DFT results

CdHgS2(100) [Pna2_1, no. 33], 3.6 Å film by HSE06 -> average nearest-neighbor distance 2.456 angstrom, film thickness (nucleus to nucleus) 1.720 angstrom, shortest interatomic contact 2.456 angstrom
SrPuO4(11-20) [R-3m, no. 166], 5.8 Å film by PBEsol -> average nearest-neighbor distance 2.083 angstrom, film thickness (nucleus to nucleus) 4.250 angstrom, shortest interatomic contact 1.924 angstrom
Nb2ZnAl3(10-10) [P6_3/mmc, no. 194], 8.9 Å film by r2SCAN -> average nearest-neighbor distance 2.615 angstrom, film thickness (nucleus to nucleus) 7.972 angstrom, shortest interatomic contact 2.414 angstrom
LiMgInO3 [Imm2], (010) surface, 8.6 Å film by HSE06 -> average nearest-neighbor distance 2.111 angstrom, film thickness (nucleus to nucleus) 6.638 angstrom, shortest interatomic contact 2.056 angstrom
HfCuGe2 [P4/nmm], (101) surface, 10.4 Å film by r2SCAN -> average nearest-neighbor distance 2.536 angstrom, film thickness (nucleus to nucleus) 9.777 angstrom, shortest interatomic contact 2.314 angstrom
PdSeI2(100) [P-1, no. 2], 12.3 Å film by PBEsol -> average nearest-neighbor distance 2.537 angstrom, film thickness (nucleus to nucleus) 10.29 angstrom, shortest interatomic contact 2.374 angstrom
IrCo2(001) [C2/m, no. 12], 11.6 Å film by r2SCAN -> average nearest-neighbor distance 2.483 angstrom, film thickness (nucleus to nucleus) 10.04 angstrom, shortest interatomic contact 2.453 angstrom
Cs2AgNbS4 [Fddd], (010) surface, 10.6 Å film by HSE06 -> average nearest-neighbor distance 2.596 angstrom, film thickness (nucleus to nucleus) 9.555 angstrom, shortest interatomic contact 2.266 angstrom
HfV2WN2 [P4mm], (110) surface, 6.5 Å film by r2SCAN -> average nearest-neighbor distance 2.051 angstrom, film thickness (nucleus to nucleus) 4.683 angstrom, shortest interatomic contact 1.935 angstrom
Ni4Cu(110) [I4/m, no. 87], 7.8 Å film by PBEsol -> average nearest-neighbor distance 2.381 angstrom, film thickness (nucleus to nucleus) 6.750 angstrom, shortest interatomic contact 2.342 angstrom
Ni2Si (dinickel silicide) [Pmmn, no. 59], (010) slab, 7.5 Å film by r2SCAN -> average nearest-neighbor distance 2.296 angstrom, film thickness (nucleus to nucleus) 5.904 angstrom, shortest interatomic contact 2.281 angstrom
CrCo5, (100) thin film, about 7 Å thick ({110} on the underlying cubic axes), with Rh for the outermost Co by PBEsol (remark: doubtful) -> average nearest-neighbor distance 2.424 angstrom, thickness t measured between outermost atomic centres 6.237 angstrom, nearest-neighbour distance from a substitution site to the rest of the slab 2.457 angstrom